compound & case & functional & remark & E$_B$(Hf 4f7/2) (adsorbate-free surface E$_{vac}$ = 0, calibrated to one experimental line) [eV] \\
\hline
amorphous HfO2 with 6.7 F per nm² & surface Hf atom (bonded to 3 O and 3 F, and to O of the adsorbate; 2.7 Å below the adsorbate-free surface's top heavy atom) beside intact adsorbed EtOH, coverage 0.84 per nm² & r2SCAN ΔSCF on r2SCAN+rVV10 geometries & its lab check passed, but had no case like this; one small patch, and a learned potential made the glass; the surface is metastable, as it has a lower form; its calibration, in a metal, may not carry over; a bond of the surface opens; less sure for a transition metal in a compound & 22.56 \\